Calculated properties

When orthorhombic LaNi$_5$Ge$_2$ in Immm, No. 71 is calculated with r²SCAN, the nearest neighbours (Ni–Ge) is 2.28 Å and the nearest neighbours (La–Ge) is 3.05 Å.